Calculated properties

Formula, Space group, Case, Theory, Remark, Result
suspended 6-cation-layer-thick TiO2 membrane cut parallel to the (101) plane of anatase (I41/amd), -, "2×1 cell with bare faces: 1 Si substituted for Ti, 39 Å² cell, dopants in the central layers", r2SCAN on r2SCAN+rVV10 geometries, not checked against measurements, solution energy (taking up α-cristobalite and giving off rutile TiO2) 1.042 eV per Si; magnitude of the dopant-induced change in the vacuum potential step across the slab 0.03 eV
W2C, No. 162, "solute K atoms, chemical potentials bounded by the elemental phases or spontaneous vacancy formation, competing compounds not considered", DFT (r2SCAN), this method missed its lab check, "equilibrium activation energy for diffusion by the W vacancy mechanism, relative to its most stable site (W-rich limit) 4.02 eV; Q (V_W mechanism, equilibrium, C-rich, from the most stable site) 3.98 eV"
Si vacancy near the SiO2/4H-SiC(11-20) interface, -, "site coordinated to 4 C in the 4H-SiC layer, at a distance of 3.8 Å from interface 1", TASK, one site in one model; the same calculation in HSE06 missed its lab check, -1/-2 CTL referenced to the 4H-SiC VBM 2.00 eV; -2/-3 CTL referenced to the 4H-SiC VBM 2.55 eV
Al3Nb, No. 139, "interstitial chlorine atom, alternative low-energy site, Cl coordinated by 5 Al and 1 Nb, 1.43 Å from the nearest ideal Al position, with host Al displaced off-lattice", RPBE on rescaled r2SCAN geometries, not checked against measurements, "energy above the r2SCAN ground-state configuration (Cl coordinated by 5 Al and 1 Nb, ZPE not included) 0.02 eV"
amorphous In-Ga-Zn oxide (In:Ga:Zn = 2:1:1), -, "O atom (bonded to 2 In, 1 Ga and 1 Zn; 2.86 Å from the defect) at interstitial H (charge -1; as H on metal; nearest metals In at 1.8 Å, In at 2.1 Å, In at 2.8 Å, Ga at 3.1 Å and In at 3.2 Å)", HSE06 on r2SCAN geometries, such values missed their lab check; a learned potential made the glass; usually not the lowest form at this charge, ¹⁷O quadrupole coupling C_Q (eQV_zz/h) -3.40 MHz
bulk BAs (F-43m) in which S substitutes for 6.25% of the As (N_S = 2.3×10²¹ cm⁻³), -, "periodic dopants in charge state q = 0, undoped lattice parameters from r2SCAN, w/o SOC", HSE06 on r2SCAN geometries, not checked against measurements, free-electron-to-donor ratio n/ND 1; calculated undoped host band gap 1.820 eV
AlN, P63mc, "ordered alloy with B on 1 of 4 Al sites, wurtzite structure, neutral Al3BN4 cell of symmetry Cm, B fills whole (0001) planes, in shear on (10-10) along [-12-10], other stresses relaxed", DFT (r2SCAN), "the cell distorts with no load, and only one orientation of that was followed; B has broken a bond, so the cell is no longer wurtzite", deformation energy (1.4% strain in shear) 0.6 meV atom⁻¹; deformation energy (3.5% strain in shear) 3.5 meV atom⁻¹; deformation energy (7% strain in shear) 13.7 meV atom⁻¹; deformation energy (10.5% strain in shear) 29.8 meV atom⁻¹; deformation energy (14% strain in shear) 50.9 meV atom⁻¹; deformation energy (17.5% strain in shear) 75.3 meV atom⁻¹
non-crystalline In-Ga oxide of metal composition In:Ga = 1:5, -, "O atom (bonded to 3 Ga; 1.35 Å from the defect) at an O vacancy with two H 4.2 and 7.2 Å away (charge +2; as one H on metal and a hydroxyl; the missing O was bonded to 3 Ga; the metals nearest to the vacant site are Ga at 1.9 Å, Ga at 2.2 Å, Ga at 2.3 Å, Ga at 3.0 Å and Ga at 3.0 Å)", LAK on r2SCAN geometries, such values missed their lab check; a learned potential made the glass, ¹⁷O quadrupole coupling C_Q (eQV_zz/h) 4.59 MHz
protolytic elimination of HCl from WH2Cl3 + H2 to form WH3Cl2 in the gas phase, -, -, transition-state theory with Eckart tunneling on r2SCAN-D4//ωB97X-D3(BJ), the same calculation in ωB97M-V missed its lab check on rates; a structure keeps a stray imaginary mode; strong spin-orbit coupling is left out, decadic logarithm of the reaction rate constant in cm³ per molecule per second at 100 °C in the high-pressure limit -25.5; decadic logarithm of the reaction rate constant in cm³ per molecule per second at 200 °C in the high-pressure limit -22.7; decadic logarithm of the reaction rate constant in cm³ per molecule per second at 300 °C in the high-pressure limit -20.9; decadic logarithm of the reaction rate constant in cm³ per molecule per second at 400 °C in the high-pressure limit -19.7
Pd2Si, No. 189, "silicon-site chromium, most favorable crystallographically distinct site", DFT (r2SCAN), -, Bader charge on Cr 0.90 e; local magnetic moment on Cr 3.64 μ_B; V_rel 5.7 Å³; d_min(Cr-Pd) 2.54 angstrom; d_min(Cr-Si) 3.08 angstrom
protolytic elimination of HF from TiH3F + H2 to form TiH4 in the gas phase, -, -, collision-limit rate theory on PW6B95-D3(BJ)//ωB97X-D3(BJ), "the same calculation in ωB97M-V missed its lab check on rates; no saddle was found, and the real rate may be far lower", decadic logarithm of an upper limit on the reaction rate constant in cm³ per molecule per second at 100 °C in the high-pressure limit -41.7; decadic logarithm of an upper limit on the reaction rate constant in cm³ per molecule per second at 200 °C in the high-pressure limit -34.7; decadic logarithm of an upper limit on the reaction rate constant in cm³ per molecule per second at 300 °C in the high-pressure limit -30.2; decadic logarithm of an upper limit on the reaction rate constant in cm³ per molecule per second at 400 °C in the high-pressure limit -27.0
single Co adatom at a triangular-microfacet step edge (B step) on the (111) face of Ag, -, -, r2SCAN+rVV10, -, step-foot site energy referenced to the terrace -0.685 eV
the reaction HCHO* → CH2* + O* on Rh(111) precovered with 3.0 PF3 per nm², -, 1.01 nm² cell, rev-vdW-DF2, this method missed its lab check on clean surfaces' barriers, "intrinsic activation energy of the surface step, from the adsorbed reactant 1.08 eV; reverse barrier height, Eb,rev, from products at infinite separation on the surface 1.32 eV; transition-state destabilisation relative to the clean surface, both energies referenced to the gas (positive = less stable) -0.04 eV"
amorphous Sc2O3 network, -, one Ar atom, r2SCAN on r2SCAN+rVV10 geometries, "not checked against measurements; a learned potential made the glass; in some cells a lower path may be missing, or what the saddle joins is unconfirmed, or the top is approximate, as no saddle converged, or the gas only turns or shifts at the saddle", "median Ea for permeation (highest transition state on the easiest route through the glass vs. the free gas, n = 5 cells) 5.15 eV; median of ETS − E_min for diffusion over 5 cells (TS: highest point of the easiest path through the glass, min: lowest-energy site) 3.19 eV"
Ir self-diffusion along the coincidence interface of Ir(111) with Ti-terminated TiN(111), -, "coincidence-site match of 16:13 surface cells, θ = 13.9°, TiN strain 0.8%, 0.8%", DFT-PBEsol, "the same calculation in r2SCAN missed its lab check; an idealized interface; metastable, as the host can rebuild around the defect", V_Ir migration barrier along [-101] 2.36 eV; V_Ir migration barrier along [1-21] 2.36 eV
"Pca2₁ Hf0.5Zr0.5O2 with 3.12% Sr on cation sites, compensated by vacancies on 1.56% of O sites", -, "(111) epitaxial film, biaxial strain of -1%, alloy modelled by one Zr16Hf15SrO63 SQS, spatially uniform switching where the spacer layers turn polar and the polar layers turn into spacers", HSE06 on r2SCAN+rVV10 geometries, -, calculated band gap Eg (at the transition state) 5.38 eV
amorphous form of Ga2O3, -, "O atom (bonded to 3 Ga; 3.69 Å from the defect) at interstitial H (charge +1; as a hydroxyl; nearest metals Ga at 2.3 Å, Ga at 2.4 Å, Ga at 2.4 Å, Ga at 2.5 Å and Ga at 2.9 Å)", HSE06 on r2SCAN geometries, such values missed their lab check; a learned potential made the glass, ¹⁷O quadrupole coupling C_Q (eQV_zz/h) 5.95 MHz
MoP, P-6m2, Cr migration by the interstitial mechanism, optB86b-vdW on r2SCAN geometries, not checked against measurements, "diffusion barrier along [001] 1.02 eV; migration barrier in all three dimensions 1.74 eV; solution energy at the highest saddle point, relative to bulk Cr 5.68 eV"
"europium-doped ZrO2, monoclinic P21/c polymorph, 12.5% cation-site substitution, 3.12% of O sites vacant as compensation", -, "σ = 0, single SQS configuration, Zr28Eu4O62", r2SCAN+rVV10, not checked against measurements, direction-averaged optical permittivity 4.75
t-phase (P42/nmc) ZrO2 with Ca dopants on 3.12% of cation sites and both compensating (1.56%) and uncompensated (3.12%) vacancies on the O sublattice, -, "σ = 0, single SQS configuration, Zr31CaO61", HSE06 on r2SCAN+rVV10 geometries, the same calculation in r2SCAN+rVV10 missed its lab check, energy above the polar orthorhombic phase (Pca2_1) 13.4 meV per formula unit
α-cristobalite SiO2(101) with 4.9 Cl per nm², -, "etch step (*O)SiCl3 + Cl2(g) → *OCl + SiCl4(g) (Cl2 breaking the last Si-O back bond; once the site has reacted with 2 HCl), 1.63 nm² cell", transition-state theory on HSE06-D3(BJ)//r2SCAN+rVV10 with a CCSD(T) cluster correction, r2SCAN+rVV10 missed its lab check on barriers; a lower path may exist, decadic logarithm of the barrier-crossing frequency per vacant site in s⁻¹ from the gas at 1 Torr and 25 °C -50.5; decadic logarithm of the barrier-crossing frequency per vacant site in s⁻¹ from the gas at 1 Torr and 250 °C -27.9; decadic logarithm of the barrier-crossing frequency per vacant site in s⁻¹ from the gas at 1 Torr and 600 °C -15.7; log base 10 of the per-second reaction rate constant of the adsorbed species at 25 °C -45.2; log base 10 of the per-second reaction rate constant of the adsorbed species at 250 °C -20.9; log base 10 of the per-second reaction rate constant of the adsorbed species at 600 °C -8.0
ferroelectric TaLiO3, No. 161, tantalum-site vanadium, hybrid DFT (HSE06), a less sure level; this method missed its lab check on levels, photoluminescence linewidth at 300 K for recombination of a valence-band hole with the defect in charge state -1 0.77 eV
H interstitial in 10:1:1 (In:Ga:Zn) amorphous In-Ga-Zn oxide, -, independent structural model 6 with 177 atoms, HSE06 (relaxed in HSE06), "a learned potential made the glass; the activation energy is too high, to judge by measurements", "long-range migration barrier from the lowest-energy site, charge state +1 1.27 eV"
Nb4N3, No. 139, "solute Ag atoms, chemical potentials bounded by the elemental phases or spontaneous vacancy formation, competing compounds not considered", RPBE on r2SCAN geometries, not checked against measurements, "equilibrium Ea for interstitial diffusion from the ground-state site, Nb-rich 5.66 eV; equilibrium Ea for interstitial diffusion from the ground-state site, N-rich 7.03 eV"
ZrN, No. 225, "nitrogen-site iron, chemical potentials bounded by the elemental phases or spontaneous vacancy formation, competing compounds not considered", optB86b-vdW on r2SCAN geometries, not checked against measurements, "defect formation energy of dissolved Fe, Zr-rich chemical potentials, bulk Fe reference 2.53 eV; defect formation energy of dissolved Fe, N-rich chemical potentials, bulk Fe reference 5.34 eV"
non-crystalline In-Zn oxide of metal composition In:Zn = 1:2, -, "In atom (neighbours O at 2.05, 2.13, 2.14, 2.17 and 2.26 Å; nearest metal Zn at 3.18 Å; 2.47 Å from the defect) at interstitial H (charge +1; as a hydroxyl; nearest metals In at 2.5 Å, In at 2.5 Å, In at 2.6 Å, In at 2.7 Å and In at 3.5 Å)", HSE06 on r2SCAN geometries, "such values missed their lab check, which had only other elements; a learned potential made the glass; includes a lasting rearrangement of the glass", QCC C_Q for In-115 128 MHz; electric-field-gradient (EFG) asymmetry η 0.78
second intermediate in the aqueous cleavage of the Si-O bond of SiF3-OZr(OH)3 (a cluster model of a silicate of Zr) by HF2⁻, -, "3 further explicit waters, etchant at 1 mol/L, associative path; at this point: adduct", ωB97M-V/SMD//B3LYP-D4, -, Wiberg bond order (WBO) of the silicon–oxygen bond to the leaving group 0.66; partial charge on the central Si from IAO population analysis 2.05 e; partial charge on the leaving oxygen from intrinsic atomic orbital analysis -0.87 e
amorphous oxide with a metal composition of In:Ga:Zn = 4:2:3, -, "O atom (bonded to 2 In and 2 Zn; 2.99 Å from the defect) at an O vacancy holding one H (charge -1; as H on metal; the missing O was bonded to 2 In and 2 Zn; nearest metals In at 1.7 Å, In at 2.1 Å, Zn at 2.3 Å, Zn at 2.3 Å and In at 3.2 Å)", LAK on r2SCAN geometries, "such values missed their lab check; a learned potential made the glass; metals trap two of the electrons, and in HSE06 such forms are almost never as stable as charge +1", ¹⁷O quadrupole coupling C_Q (eQV_zz/h) -0.81 MHz
bare Ir(111), -, "reaction SiCl4 → SiCl3* + Cl* (dissociative adsorption), 1.02 nm² cell", r2SCAN+rVV10, not checked against measurements, "adsorption energy before reaction (negative if bound) -1.07 eV; reaction energy relative to the separated reactants -2.06 eV; ΔE_rxn from the separated reactants to the product, at the most favourable site found -2.13 eV"
hydroxylated monoclinic HfO2(001) surface (7.6 bridging OH/nm²), -, "Mo atom (bonded to 2 O and 2 Cl, and to O of the surface) of intact adsorbed MoO2Cl2, at a coverage of 0.95/nm²", r2SCAN on r2SCAN+rVV10 geometries, "less sure, as electrons probably drifted into a level that the hole pulls down", Bader charge of Mo with the core hole (hole charge included) 2.25 e; adsorbate's uptake of Bader electrons in response to core ionisation (overstates the charge transfer) 0.43
wurtzite GaN, -, "nitrogen vacancy paired with gallium-site beryllium, charge 0, C3v symmetry, local vibrational mode: the 2nd highest of 3, 2-fold degenerate, in a phonon gap", DFT (r2SCAN), "its lab check passed, but had no case like this", harmonic vibrational wavenumber 456 1/cm
lone Bi ad-atom on Pt(100), -, -, RPBE, the same calculation in r2SCAN+rVV10 missed its lab check on metal adatoms, "adatom adsorption energy, E_ads = E(slab+atom) − E(slab) − E(atom) -4.616 eV"